First-principles data

compound  space group  theory  result
tetragonal GaAu2MgSr  I-4m2, #119  r²SCAN  C_abs/V of a small sphere in water (400–700 nm) 29 μm²/μm³; C_abs/V of a small sphere in water (700–1350 nm) 4.1 μm²/μm³
Cs2Rb2OCl2  I4/mmm  r²SCAN+rVV10  ⟨V_Bader⟩(Cs) 41.2 Å3; ⟨V_Bader⟩(Rb) 26.4 Å3; ⟨V_Bader⟩(O) 18.0 Å3; ⟨V_Bader⟩(Cl) 40.8 Å3
hexagonal Ru3CrSc2  P63/mmc, #194  r²SCAN  free-carrier plasma frequency 2.94 eV; √⟨v_F²⟩ 2.48 ×10⁵ m/s; ρ0λ product 15.3 ×10⁻¹⁶ Ω m²; min. plasma freq. 2.59 eV; max. plasma freq. 3.11 eV; resistivity scaling figure of merit ρλ for the best axis 14.5 ×10⁻¹⁶ Ω m²
monoclinic IrAgLiF6  C2/c, #15  r²SCAN  atomic volume 13.6 Å^3/atom
monoclinic In5Pt11  P2/m, #10  r²SCAN  density of electronic states at εF 0.44 per eV per atom
tetragonal Cu2YSrO5  P4/mmm, #123  r²SCAN  calculated energy band gap 0.07 eV
Mg2As2O5  P-1  r²SCAN  density of states effective mass for electrons 2.4 m0; effective density of states for electrons at T = 300 K 9.3e+19 cm^-3; ΔE to next CB 0.47 eV; hole effective mass mh* 3.7 m0; effective hole mass for density of states calculations 4.5 m0; effective density of states at the valence band edge at 300 K 2.4e+20 cm^-3
tetragonal NiFrPS4  I4/mcm, #140  r²SCAN+rVV10  electron effective mass 1.30 m0